PBEsol run on Zr4BN3 (Pm-3m, #221) finished: phonon contribution to the resistivity at room temperature along the best-conducting axis = 20.53 μΩ-cm, electrical resistivity anisotropy ratio (max/min) = 1.00, electron-phonon resistivity at 77 K in the Ziman approximation = 1.69 μΩ-cm, temperature coefficient of resistivity (TCR) due to electron-phonon scattering at room temperature = 0.451 % per K, Drude relaxation time at room temperature = 8.5 fs, plasma frequency (PBEsol) = 5.30 eV
r2SCAN run on AlTi2C MAX phase finished: phonon contribution to the resistivity at room temperature along the best-conducting axis = 8.37 μΩ-cm
r2SCAN run on Hf4C3N (C2/m, #12) finished: phonon contribution to the resistivity at room temperature along the best-conducting axis = 11.14 μΩ-cm, electrical resistivity anisotropy ratio (max/min) = 1.08, r2SCAN electron-phonon resistivity at 77 K in the Ziman approximation = 1.02 μΩ-cm, temperature coefficient of the phonon-limited resistivity at room temperature in r2SCAN = 0.489 % per K, Drude momentum relaxation time at room temperature calculated with r²SCAN = 15.6 fs, r2SCAN plasma frequency = 5.23 eV
r2SCAN run on Ca4SiAs (P4/mmm) finished: phonon contribution to the resistivity at room temperature along the best-conducting axis = 50.99 μΩ-cm